Simulation summary

v2-sregTM predicts that LaHg3Al (space group I4mm) (+1% biaxial strain in the (001) plane, other dimensions held) has a near-Fermi-level density of states (DOS, window half-width ≈ 0.2 eV) of 0.427 states/eV per atom.
DFT-HSE06 predicts that Ba2In (space group I4/mcm) has a near-Fermi-level density of states (DOS, window half-width ≈ 0.2 eV) of 0.760 states/eV per atom, a Hill-averaged shear modulus G_H of 8.67 GPa, a VRH Young's modulus of 22.11 GPa, a C11 of 25.73 GPa, a C12 of 15.47 GPa and a C13 of 8.22 GPa.
DFT-PBEsol predicts that Hf3ZrN4 (space group P4/mmm) has a near-Fermi-level density of states (DOS, window half-width ≈ 0.2 eV) of 0.296 states/eV per atom, a Hill-averaged shear modulus G_H of 165.9 GPa, a VRH Young's modulus of 415.9 GPa, a C11 of 493.4 GPa, a C12 of 235.0 GPa and a C13 of 115.7 GPa.
DFT-PBEsol gives LaAuZnGa2 (space group I-4m2, No. 119) a near-Fermi-level density of states (DOS, window half-width ≈ 0.2 eV) of 0.372 states/eV per atom, a Hill-averaged shear modulus G_H of 39.44 GPa, a VRH Young's modulus of 103.8 GPa, a C11 of 149.8 GPa, a C12 of 45.15 GPa and a C13 of 78.35 GPa.
DFT-HSE06 predicts that Hf2AuNi (space group Amm2, No. 38) has a near-Fermi-level density of states (DOS, window half-width ≈ 0.2 eV) of 0.553 states/eV per atom and an average band velocity magnitude at E_F of 3.790 10⁵ m/s.
optB86b-vdW gives YAgAu2 (space group P4/mmm, No. 123) a near-Fermi-level density of states (DOS, window half-width ≈ 0.2 eV) of 0.620 states/eV per atom and an average band velocity magnitude at E_F of 5.588 10⁵ m/s.
DFT-HSE06 gives Ru2CuAl (space group P4/mmm, No. 123) a near-Fermi-level density of states (DOS, window half-width ≈ 0.2 eV) of 0.451 states/eV per atom.
MS-PBEl gives LaSc2N (space group R-3m, No. 166) (keeping the YSc2N lattice) a near-Fermi-level density of states (DOS, window half-width ≈ 0.2 eV) of 1.075 states/eV per atom and an average band velocity magnitude at E_F of 2.814 10⁵ m/s.
MS2 predicts that indium monotelluride-II (under uniaxial strain of -3% in the [111] direction) has a near-Fermi-level density of states (DOS, window half-width ≈ 0.2 eV) of 0.449 states/eV per atom, an average band velocity magnitude at E_F of 10.19 10⁵ m/s, a strain energy E_s of 2.918 meV/atom and a σ (uniaxial, tension positive) of -0.945 GPa.
DFT-HSE06 predicts that BaCaGeBi (space group Pmmm, No. 47) has a near-Fermi-level density of states (DOS, window half-width ≈ 0.2 eV) of 0.405 states/eV per atom and an average band velocity magnitude at E_F of 8.669 10⁵ m/s.
PBEsol+SOC gives Ta3V2CN4 (space group P-6m2, No. 187) a near-Fermi-level density of states (DOS, window half-width ≈ 0.2 eV) of 0.423 states/eV per atom.
rVV10 gives Cd2ScGe (space group P4/mmm) (on the lattice of Mg2ScGe) a near-Fermi-level density of states (DOS, window half-width ≈ 0.2 eV) of 0.381 states/eV per atom.
WC gives Zn3Si (space group Cmmm, No. 65) (keeping the Cu3Si lattice) a near-Fermi-level density of states (DOS, window half-width ≈ 0.2 eV) of 0.266 states/eV per atom.
DFT-r2SCAN predicts that Pt2Cu5Ni (space group I4/mmm, No. 139) ((100)-plane biaxial strain: -1%) (remark: doubtful: the average over energy may be far from the value at the Fermi level itself, and can even change the other way) has a near-Fermi-level density of states (DOS, window half-width ≈ 0.2 eV) of 0.681 states/eV per atom.
DFT-HSE06 gives TiNb2Mo3 (space group Cmm2) a near-Fermi-level density of states (DOS, window half-width ≈ 0.2 eV) of 0.779 states/eV per atom, a Hill-averaged shear modulus G_H of 57.64 GPa, a VRH Young's modulus of 158.3 GPa, an isotropic Poisson ratio (VRH) of 0.373, a longitudinal sound speed in the polycrystalline material of 5.669 km/s and a transverse elastic wave velocity in the polycrystal of 2.553 km/s.
MS0 gives LiPdAl2 (space group Fm-3m, No. 225) a near-Fermi-level density of states (DOS, window half-width ≈ 0.2 eV) of 0.220 states/eV per atom and an average band velocity magnitude at E_F of 10.95 10⁵ m/s.